DFT results

Within DFT-r2SCAN, Sc4Fe7Si [P-3m1] is found to have an atomic volume of 14.6 Å3/atom.

Within r²SCAN+U, TiW2O6 [P2_1/c] is found to have an atomic volume of 11.3 Å3/atom.

V12Si5O24 [C2] was studied in DFT-HSE06, where its average altermagnetic spin splitting (HSE06) equals 0.037 eV.

Within DFT-r2SCAN, SrCa2O3 [P-3m1] is found to have a bulk modulus of 108 GPa.